First-principles data

Ti5Pb in Cmmm by EAM (force field) (remark: doubtful: it relaxed to a cell whose proportions differ from the given one's by over 8%) → volume 21 Å³/atom
Sr8Ir4CoPt3 in R3m by HSE06 → theoretical band gap 0.0 eV
Cd3Zn2Te4Se in Cm, at a pressure of 6 GPa by r2SCAN → theoretical smallest direct gap 1.453 eV
ZnGa3 in P4/mmm by WC → density of states within about 0.2 eV of the Fermi level 0.400 states/eV per atom, mean Fermi velocity 11.74 10⁵ m/s
Ti6PtIn in Pm-3, at 1.5 GPa by SCAN+rVV10 → density of states within about 0.2 eV of the Fermi level 1.035 states/eV per atom
Nb2SN in P63/mmc by PET-OMat-S (machine-learned potential) → elastic constant C44 80.81 GPa, Poisson's ratio (Hill average) 0.372, longitudinal speed of sound in a polycrystal 5.611 km/s, transverse speed of sound in a polycrystal 2.537 km/s, elastic Debye temperature 352.2 K
CoNiAgCu in Pmm2, -0.5% uniaxial deformation along [001] by PBEsol → lattice constant a 2.577 Å, lattice constant b 4.293 Å, lattice constant c 4.437 Å, density 9.777 g/cm³, mean distance to the nearest neighbour 2.509 Å, shortest distance from Cu to its first shell of neighbours 2.562 Å
PdSe in Fm-3m by LDA → density of states within about 0.2 eV of the Fermi level 0.549 states/eV per atom, mean Fermi velocity 9.712 10⁵ m/s, energy relative to the R-3m structure 19.52 meV/atom